Within r2SCAN ΔSCF on r2SCAN+rVV10 geometries, a surface Al atom (bonded to F and 3 N; 1.7 Å below the surface's top heavy atom; one of 3 alike) of AlN(0001) with 3/4 ML of F (1 ML = one per top-layer Al atom) (remark: its lab check passed, but had no case like this; the slab has an unscreened polarization field) is found to have a final-state contribution to the Al 2p3/2 core-level shift relative to the substrate peak of 0.43 eV.